RuAl2 (space group I4/mmm), +0.75% biaxial strain in the (100) plane by SG4 → mean atomic volume 13.8 A^3/atom